DFT results

compound; symmetry; functional; result
TaRuP; Pnma; DFT-r2SCAN; "per-axis rms displacement of Ta atoms from equilibrium at 298 K 0.060 Å; per-axis rms displacement of Ru atoms from equilibrium at 298 K 0.056 Å; per-axis rms displacement of P atoms from equilibrium at 298 K 0.059 Å"
half-Heusler MgAuSn; F-43m; DFT-r2SCAN; "per-axis rms displacement of Mg atoms from equilibrium at 298 K 0.107 Å; per-axis rms displacement of Au atoms from equilibrium at 298 K 0.094 Å; per-axis rms displacement of Sn atoms from equilibrium at 298 K 0.089 Å"
hexagonal Zr5Sn3Se; P6_3/mcm; DFT-r2SCAN; "per-axis rms displacement of Zr atoms from equilibrium at 298 K 0.071 Å; per-axis rms displacement of Sn atoms from equilibrium at 298 K 0.072 Å; per-axis rms displacement of Se atoms from equilibrium at 298 K 0.075 Å"
Mg2C3; Pnnm; DFT-r2SCAN; "per-axis rms displacement of Mg atoms from equilibrium at 298 K 0.084 Å; per-axis rms displacement of C atoms from equilibrium at 298 K 0.080 Å"
tetragonal BaSrTiO4; I4mm; DFT-r2SCAN; "per-axis rms displacement of Ba atoms from equilibrium at 298 K 0.073 Å; per-axis rms displacement of Sr atoms from equilibrium at 298 K 0.088 Å; per-axis rms displacement of Ti atoms from equilibrium at 298 K 0.071 Å; per-axis rms displacement of O atoms from equilibrium at 298 K 0.091 Å"
monoclinic CoP2O6; C2/c; r2SCAN+U; "per-axis rms displacement of Co atoms from equilibrium at 298 K 0.080 Å; per-axis rms displacement of P atoms from equilibrium at 298 K 0.076 Å; per-axis rms displacement of O atoms from equilibrium at 298 K 0.108 Å"
monoclinic Mg3PtO2(BO3)2; C2/m; DFT-r2SCAN; "per-axis rms displacement of Mg atoms from equilibrium at 298 K 0.072 Å; per-axis rms displacement of Pt atoms from equilibrium at 298 K 0.049 Å; per-axis rms displacement of B atoms from equilibrium at 298 K 0.066 Å; per-axis rms displacement of O atoms from equilibrium at 298 K 0.071 Å"
alpha-Ta5Si3; I4/mcm; DFT-r2SCAN; "per-axis rms displacement of Ta atoms from equilibrium at 298 K 0.052 Å; per-axis rms displacement of Si atoms from equilibrium at 298 K 0.057 Å"
orthorhombic MgSO4; Pnma; DFT-r2SCAN; "per-axis rms displacement of Mg atoms from equilibrium at 298 K 0.088 Å; per-axis rms displacement of S atoms from equilibrium at 298 K 0.076 Å; per-axis rms displacement of O atoms from equilibrium at 298 K 0.097 Å"
monoclinic CeH2CP2O6; C2/m; r2SCAN+U; "per-axis rms displacement of Ce atoms from equilibrium at 298 K 0.078 Å; per-axis rms displacement of H atoms from equilibrium at 298 K 0.169 Å; per-axis rms displacement of C atoms from equilibrium at 298 K 0.096 Å; per-axis rms displacement of P atoms from equilibrium at 298 K 0.081 Å; per-axis rms displacement of O atoms from equilibrium at 298 K 0.104 Å"
CaGeO3 garnet; -; DFT-r2SCAN; "per-axis rms displacement of Ca atoms from equilibrium at 298 K 0.078 Å; per-axis rms displacement of Ge atoms from equilibrium at 298 K 0.061 Å; per-axis rms displacement of O atoms from equilibrium at 298 K 0.078 Å"
SrPdIn4; Cmcm; DFT-r2SCAN; "per-axis rms displacement of Sr atoms from equilibrium at 298 K 0.106 Å; per-axis rms displacement of Pd atoms from equilibrium at 298 K 0.099 Å; per-axis rms displacement of In atoms from equilibrium at 298 K 0.116 Å"